DFT results

## 1T-HfS2 in P-3m1, trigonal, +2% uniaxial strain along [0001], other dimensions held
TASK results
conduction-band effective mass: 0.63 m₀

## orthorhombic C6H11AuCl2S3 in P2_12_12_1, orthorhombic, +2% uniaxial strain along [001], other dimensions held
HSE06+D3 results
conduction-band effective mass: 2.37 m₀

## tetragonal Ca2ZnWO6 in I4/m, tetragonal
PBEsol results
remark: doubtful
conduction-band effective mass: 2.28 m₀

## monoclinic C13H10N4Te5 in C2, monoclinic, -1.5% biaxial strain in the (010) plane
r2SCAN+D4+SOC results
remark: doubtful
conduction-band effective mass: 2.45 m₀

## monoclinic K2AgAuTe2 in C2/m, monoclinic
LDA results
conduction-band effective mass: 0.33 m₀

## IrBiSe in P213, +1.6% uniaxial strain along [111], other dimensions held
r2SCAN results
conduction-band effective mass: 0.37 m₀

## tetragonal Ba5Hf4O13 in I4/mmm, tetragonal, -2% uniaxial strain along [001]
r2SCAN results
conduction-band effective mass: 0.51 m₀

## monoclinic Ba2SnSe2S2 in P2_1/m, monoclinic
GLLB-SC results
conduction-band effective mass: 0.47 m₀

## cubic SrCa3Po4 in Pm-3m, cubic, +1% biaxial strain in the (110) plane
r2SCAN results
conduction-band effective mass: 0.36 m₀

## rhombohedral Sr2ScIn3O8 in R-3m, rhombohedral
HSE06 results
conduction-band effective mass: 0.34 m₀

## triclinic C5H6N2O5 in P-1, triclinic
HSE06+D3(BJ) results
conduction-band effective mass: 6.08 m₀

## orthorhombic Ga3AlNP3 in Pmm2, orthorhombic
r2SCAN+rVV10 results
remark: doubtful
conduction-band effective mass: 0.16 m₀

## hexagonal WS2 in P-6m2, hexagonal, +0.75% biaxial strain in the (0001) plane
rev-vdW-DF2 results
conduction-band effective mass: 0.58 m₀

## BaSnHf2O6 in Pmm2
mBJ results
conduction-band effective mass: 0.89 m₀

## tetragonal Ca4Sb2S in I4/mmm, tetragonal
r2SCAN results
conduction-band effective mass: 0.33 m₀

## orthorhombic Bi2WO6 in Aea2, orthorhombic, -1.5% biaxial strain in the (001) plane
r2SCAN results
remark: doubtful
conduction-band effective mass: 1.57 m₀